V7S8 (P3121): theory against experiment

### Density
| source | value | notes |
|---|---|---|
| measured | 4.545 g/cm³ | eliopoulosite, single crystal, natural, about 6% Ni, Fe, Co, Mo for V, X-ray density |
| r2SCAN | 4.19 g/cm³ | calculated |